Calculated properties

crystal & system & method & remark & result \\
\hline
substitutional C at the O site in an amorphous Al$_{2}$O$_{3}$ stack between TiN(001) electrodes with 5.2 extra O/nm² & 3-fold Al-coordinated site in a-Al$_{2}$O$_{3}$, 8.7 Å from the electrode's outermost plane at interface 1, 8.6×10¹³ cm⁻² & DFT (r2SCAN) & one site in one model; includes another atom's leaving its site & charge state adopted at the electrode's Fermi energy 2 e; number of electrons transferred from the defect to the electrode (Bader) 0.72; QTAIM atomic charge of C -0.29 e; C–O bond length, the shortest bond of the C atom 1.300 Å \\
amorphous HfO$_{2}$ with 6.7 OH/nm² & band of the Hf-O stretch of OH bonded to two Hf (one mode per cell) at the reacting site after the step O-H* + MoO2Cl2 → O-MoO2Cl* + HCl, 1.2 nm² supercell & DFT (PBEsol) & one small patch, and a learned potential made the glass; the product may have lower forms & mean internuclear distance r of the bonds taking part in the stretch 2.116 Å \\